Computed values

compound; case; theory; remark; lattice thermal conductivity (a) [W/(m K)]; lattice thermal conductivity (b) [W/(m K)]; lattice thermal conductivity (c) [W/(m K)]
CdI2-type ZrTe₂; at T = 600 K; r2SCAN+rVV10; "metallic, and in good metals electrons carry most of the heat; by PBEsol + spin-orbit coupling, their part is 13 W/(m K) at 300 K; the lattice part leaves out scattering by electrons, so may be too high"; 4.3; 4.3; 0.78